K₄ZnP₂ (R3̄m) was studied in r²SCAN+rVV10, where its relative weight of four-phonon processes in the scattering of heat-conducting phonons at room temperature (r2SCAN Boltzmann transport) equals 9 % and its largest eigenvalue of κ_lat (r2SCAN, phonon BTE, T = 300 K) equals 1.69 W/m·K. MgCrO4 (Cmcm) (temperature: 300) was studied in r²SCAN, where its relative weight of four-phonon processes in the scattering of heat-conducting phonons at room temperature (r2SCAN Boltzmann transport) equals 9 % and its mean free path above which phonons carry half of the heat at room temperature (Boltzmann transport, r²SCAN) equals 23.0 nm. Within r²SCAN, scheelite-type lanthanum orthoarsenate (temperature: 300) is found to have a relative weight of four-phonon processes in the scattering of heat-conducting phonons at room temperature (r2SCAN Boltzmann transport) of 4 % and a mean free path above which phonons carry half of the heat at room temperature (Boltzmann transport, r²SCAN) of 29.5 nm. Within r²SCAN+rVV10, BaP₃ (P2₁/c) is found to have a relative weight of four-phonon processes in the scattering of heat-conducting phonons at room temperature (r2SCAN Boltzmann transport) of 6 % and a largest eigenvalue of κ_lat (r2SCAN, phonon BTE, T = 300 K) of 2.18 W/m·K. cotunnite-type strontium dichloride (Pnma) (temperature: 300) was studied in r²SCAN+rVV10, where its relative weight of four-phonon processes in the scattering of heat-conducting phonons at room temperature (r2SCAN Boltzmann transport) equals 15 % and its mean free path above which phonons carry half of the heat at room temperature (Boltzmann transport, r²SCAN) equals 6.7 nm. YAB (YAl3(BO3)4) (R32) (temperature: 300) was studied in r²SCAN, where its relative weight of four-phonon processes in the scattering of heat-conducting phonons at room temperature (r2SCAN Boltzmann transport) equals 8 % and its mean free path above which phonons carry half of the heat at room temperature (Boltzmann transport, r²SCAN) equals 18.6 nm. TaOICl (C2/m) (temperature: 300) was studied in r²SCAN+rVV10, where its relative weight of four-phonon processes in the scattering of heat-conducting phonons at room temperature (r2SCAN Boltzmann transport) equals 9 % and its mean free path above which phonons carry half of the heat at room temperature (Boltzmann transport, r²SCAN) equals 35.6 nm. PdPt₂S₆ (P3̄m1) (temperature: 300) was studied in r²SCAN+rVV10, where its relative weight of four-phonon processes in the scattering of heat-conducting phonons at room temperature (r2SCAN Boltzmann transport) equals 6 % and its mean free path above which phonons carry half of the heat at room temperature (Boltzmann transport, r²SCAN) equals 232.3 nm. Within r²SCAN, SrCo₂PtO₆ (C2/m) (temperature: 300) is found to have a relative weight of four-phonon processes in the scattering of heat-conducting phonons at room temperature (r2SCAN Boltzmann transport) of 5 % and a mean free path above which phonons carry half of the heat at room temperature (Boltzmann transport, r²SCAN) of 41.7 nm. arsenopyrite-type FeAsSe (temperature: 300) was studied in r²SCAN, where its relative weight of four-phonon processes in the scattering of heat-conducting phonons at room temperature (r2SCAN Boltzmann transport) equals 3 % and its mean free path above which phonons carry half of the heat at room temperature (Boltzmann transport, r²SCAN) equals 69.6 nm. Within r²SCAN+rVV10, TaO₂I (Cmcm) (temperature: 300) is found to have a relative weight of four-phonon processes in the scattering of heat-conducting phonons at room temperature (r2SCAN Boltzmann transport) of 12 % and a mean free path above which phonons carry half of the heat at room temperature (Boltzmann transport, r²SCAN) of 40.0 nm. Within r²SCAN+rVV10, Tl₂Cu₂HfSe₄ (C2/m) (temperature: 300) is found to have a relative weight of four-phonon processes in the scattering of heat-conducting phonons at room temperature (r2SCAN Boltzmann transport) of 17 % and a mean free path above which phonons carry half of the heat at room temperature (Boltzmann transport, r²SCAN) of 14.4 nm. Within r²SCAN, SrZnNBr (Cmcm) (temperature: 300) is found to have a relative weight of four-phonon processes in the scattering of heat-conducting phonons at room temperature (r2SCAN Boltzmann transport) of 17 % and a mean free path above which phonons carry half of the heat at room temperature (Boltzmann transport, r²SCAN) of 22.8 nm. Within r²SCAN+rVV10, Hg₃Cd₃Sb₂Br₆ (P3̄m1) is found to have a relative weight of four-phonon processes in the scattering of heat-conducting phonons at room temperature (r2SCAN Boltzmann transport) of 16 % and a largest eigenvalue of κ_lat (r2SCAN, phonon BTE, T = 300 K) of 0.90 W/m·K. Ba2CdAs2 (Ibam) (temperature: 300) was studied in r²SCAN+rVV10, where its relative weight of four-phonon processes in the scattering of heat-conducting phonons at room temperature (r2SCAN Boltzmann transport) equals 8 % and its mean free path above which phonons carry half of the heat at room temperature (Boltzmann transport, r²SCAN) equals 18.5 nm. LiTaO₂ (P6₃/mmc) (temperature: 300) was studied in r²SCAN, where its relative weight of four-phonon processes in the scattering of heat-conducting phonons at room temperature (r2SCAN Boltzmann transport) equals 26 % and its mean free path above which phonons carry half of the heat at room temperature (Boltzmann transport, r²SCAN) equals 18.1 nm.